At the GFN1-xTB (tight binding) level, ordered In0.8Al0.2P0.8As0.2 (R3m) (-2% biaxial strain in the (11-20) plane) shows a volume per atom of 25.1 Å3/atom.
According to BEEF-vdW, Ruddlesden-Popper Sr2SnO4 (I4/mmm) has a volume per atom of 15.5 Å3/atom.